DFT results

Calculations on B11 ZrAg in P4/nmm (-1% (100) biaxial strain) with PBEsol yield a mean density of states in a window of roughly ±0.2 eV centred on EF of 0.562 states/eV per atom, an average Fermi velocity of 4.905 10⁵ m/s, an E_strained − E_unstrained of 1.724 meV atom⁻¹ and a half-trace of the in-plane stress tensor (compression negative) of -1.440 GPa.